At the optB88-vdW//rev-vdW-DF2 level, the CH3NC(CH3)NCH* + O* → CH3NC(CH3)NC* + OH* step on the (0001) surface of Ru (remark: not checked against measurements) shows a reaction energy E_rxn, non-interacting separate adsorbates of 0.61 eV.